Calculations on SnGe$_3$ (P$\bar{6}$m2) (-1% (0001) biaxial strain) with r2SCAN yield an energy relative to the unstrained structure of 2.676 meV atom⁻¹ and a direction-averaged in-plane stress σ$_{ip}$ (positive for tension) of -1.508 GPa. Calculations on CdMgTe$_2$ (P3m1) (+1.5% (0001) biaxial strain) with PET-MAD-S 1.6 (machine-learned potential) yield an energy relative to the unstrained structure of 3.147 meV atom⁻¹ and a direction-averaged in-plane stress σ$_{ip}$ (positive for tension) of 0.970 GPa. With MACE-MPA-0 (machine-learned potential), we obtain for Ni$_2$Pd$_3$CoFe$_2$ (Pmmm) (-1.5% (100) biaxial strain) an energy relative to the unstrained structure of 4.062 meV atom⁻¹ and a direction-averaged in-plane stress σ$_{ip}$ (positive for tension) of -3.496 GPa. Calculations on TiNbHf$_2$O$_8$ (P$\bar{4}$2m) (-0.8% [001] uniaxial strain) with MACE-MPA-0 (machine-learned potential) yield an energy relative to the unstrained structure of 0.801 meV atom⁻¹ and an axial stress under uniaxial loading (tensile positive) of -2.964 GPa. Calculations on SnSi$_5$Ge$_6$ (Pmm2) (-1.5% [010] uniaxial strain) with GFN1-xTB (tight binding) yield an energy relative to the unstrained structure of 1.667 meV atom⁻¹ and an axial stress under uniaxial loading (tensile positive) of -1.530 GPa. With MACE-MPA-0 (machine-learned potential), we obtain for α-CdSO4 (Pmn21) (-1.5% uniaxial strain along [001]) an energy relative to the unstrained structure of 0.519 meV atom⁻¹ and an axial stress under uniaxial loading (tensile positive) of -0.882 GPa. Calculations on NiSi$_2$ (Fm$\bar{3}$m) (+2% (110) biaxial strain) with MACE-MPA-0 (machine-learned potential) yield an energy relative to the unstrained structure of 6.834 meV atom⁻¹ and a direction-averaged in-plane stress σ$_{ip}$ (positive for tension) of 3.912 GPa. With PBEsol, we obtain for a sheet of WS2 (+1.5% biaxial strain in its plane) an energy relative to the unstrained structure of 6.855 meV atom⁻¹ and a mean normal membrane stress (tension positive) of 2.637 N/m. Calculations on a two-dimensional (2D) nanosheet of In$_6$Se$_5$S (uniaxial Δa/a$_0$ = +2%, with a the shortest lattice vector) with r2SCAN+D3(BJ) yield an energy relative to the unstrained structure of 2.275 meV atom⁻¹ and a uniaxial stress as force per unit width (positive for tension) of 1.039 N/m. Calculations on GeSiS$_4$ (I$\bar{4}$) (+1.2% [110] uniaxial strain) with RPBE yield an energy relative to the unstrained structure of 0.096 meV atom⁻¹ and an axial stress under uniaxial loading (tensile positive) of 0.275 GPa. With GFN1-xTB (tight binding), we obtain for InGaAlAs3 (Cm) (-1% uniaxial strain along [001]) an energy relative to the unstrained structure of 0.300 meV atom⁻¹ and an axial stress under uniaxial loading (tensile positive) of -0.406 GPa. With PBE, we obtain for Ti$_2$HfBa$_3$O$_9$ (Pmm2) ((100) in-plane biaxial strain of +2.4%, no out-of-plane cell relaxation) an energy relative to the unstrained structure of 13.03 meV atom⁻¹ and a direction-averaged in-plane stress σ$_{ip}$ (positive for tension) of 6.169 GPa. With PBE, we obtain for diamond (C) (-0.75% (111) biaxial strain) an energy relative to the unstrained structure of 2.637 meV atom⁻¹ and a direction-averaged in-plane stress σ$_{ip}$ (positive for tension) of -9.579 GPa. Calculations on MoTiSi$_4$ (Amm2) ((001) in-plane biaxial strain of +3%, no out-of-plane cell relaxation) with PET-MAD-S 1.6 (machine-learned potential) yield an energy relative to the unstrained structure of 29.14 meV atom⁻¹ and a direction-averaged in-plane stress σ$_{ip}$ (positive for tension) of 10.57 GPa. Calculations on romarchite (SnO) (-3.6% (001) biaxial strain) with PBE+D3(BJ) (remark: doubtful) yield an energy relative to the unstrained structure of 26.45 meV atom⁻¹. With PET-OMAD-S (machine-learned potential), we obtain for MgZn3O4 (P3m1) (+4.5% uniaxial strain along [0001], other dimensions held) an energy relative to the unstrained structure of 14.63 meV atom⁻¹ and an axial stress under uniaxial loading (tensile positive) of 8.657 GPa. Calculations on a two-dimensional (2D) nanosheet of GaSe (uniaxial Δa/a$_0$ = -1%, with a the shortest lattice vector) with PW91 yield an energy relative to the unstrained structure of 0.771 meV atom⁻¹ and a uniaxial stress as force per unit width (positive for tension) of -0.687 N/m. With r2SCAN, we obtain for SnPbBa$_2$O$_6$ (P4/mmm) (-0.5% [110] uniaxial strain) an energy relative to the unstrained structure of 0.329 meV atom⁻¹ and an axial stress under uniaxial loading (tensile positive) of -1.151 GPa. Calculations on Li4Co3OF8 (Cm) (-1% biaxial strain in the (100) plane) with SevenNet-0 (machine-learned potential) yield an energy relative to the unstrained structure of 0.703 meV atom⁻¹ and a direction-averaged in-plane stress σ$_{ip}$ (positive for tension) of -1.151 GPa. With r2SCAN+SOC, we obtain for α-SnCsI$_3$ (+0.8% [001] uniaxial strain) an energy relative to the unstrained structure of 0.380 meV atom⁻¹ and an axial stress under uniaxial loading (tensile positive) of 0.307 GPa. With PET-MAD-S 1.6 (machine-learned potential), we obtain for ZrHf$_3$O$_8$ (Pmm2) (+0.5% [001] uniaxial strain) an energy relative to the unstrained structure of 0.282 meV atom⁻¹ and an axial stress under uniaxial loading (tensile positive) of 1.553 GPa. With MACE-MPA-0 (machine-learned potential), we obtain for Ni$_2$HfSi$_2$ (I4/mmm) (-2% [001] uniaxial strain) an energy relative to the unstrained structure of 2.826 meV atom⁻¹ and an axial stress under uniaxial loading (tensile positive) of -3.346 GPa. Calculations on MoBaS$_3$ (P6$_3$/mmc) (-1.6% (11$\bar{2}$0) biaxial strain) with SevenNet-l3i5 (machine-learned potential) yield an energy relative to the unstrained structure of 3.309 meV atom⁻¹ and a direction-averaged in-plane stress σ$_{ip}$ (positive for tension) of -1.492 GPa. With r2SCAN, we obtain for TiZr$_2$HfSi$_4$ (Pm) (-3% (001) biaxial strain) an energy relative to the unstrained structure of 33.72 meV atom⁻¹ and a direction-averaged in-plane stress σ$_{ip}$ (positive for tension) of -11.21 GPa. Calculations on Ga$_5$As$_2$Sb$_3$ (R3m) (+3% strain along [0001], no Poisson relaxation) with PET-OMAD-S (machine-learned potential) yield an energy relative to the unstrained structure of 7.547 meV atom⁻¹ and an axial stress under uniaxial loading (tensile positive) of 2.990 GPa. With PET-MAD-S 1.6+D3(BJ) (machine-learned potential), we obtain for AlGa$_7$P$_8$ (P3m1) ((0001) in-plane biaxial strain of -3%, no out-of-plane cell relaxation) an energy relative to the unstrained structure of 25.60 meV atom⁻¹ and a direction-averaged in-plane stress σ$_{ip}$ (positive for tension) of -7.348 GPa. Calculations on Al$_3$GaSc$_2$N$_6$ (Cm) (+2% (100) biaxial strain) with PET-OMAD-S+D3(BJ) (machine-learned potential) yield an energy relative to the unstrained structure of 12.05 meV atom⁻¹ and a direction-averaged in-plane stress σ$_{ip}$ (positive for tension) of 10.10 GPa. With PBE, we obtain for In$_2$ScYN$_4$ (Cm) (+1% (100) biaxial strain) an energy relative to the unstrained structure of 2.732 meV atom⁻¹ and a direction-averaged in-plane stress σ$_{ip}$ (positive for tension) of 3.464 GPa. With MACE-MPA-0 (machine-learned potential), we obtain for L10 GaTi (+2.4% strain along [001], no Poisson relaxation) an energy relative to the unstrained structure of 4.994 meV atom⁻¹ and an axial stress under uniaxial loading (tensile positive) of 4.173 GPa. Calculations on Si11GeN16 (P1) (-2% uniaxial strain along [001]) with SevenNet-l3i5+D3(BJ) (machine-learned potential) yield an energy relative to the unstrained structure of 4.228 meV atom⁻¹ and an axial stress under uniaxial loading (tensile positive) of -6.350 GPa. With optB86b-vdW, we obtain for MgSO (R3m) (+1.6% (0001) biaxial strain) an energy relative to the unstrained structure of 3.193 meV atom⁻¹ and a direction-averaged in-plane stress σ$_{ip}$ (positive for tension) of 2.271 GPa. Calculations on Al$_2$PAs (R3m) (+0.75% [11$\bar{2}$0] uniaxial strain) with SevenNet-l3i5+D3(BJ) (machine-learned potential) yield an energy relative to the unstrained structure of 0.373 meV atom⁻¹ and an axial stress under uniaxial loading (tensile positive) of 0.744 GPa.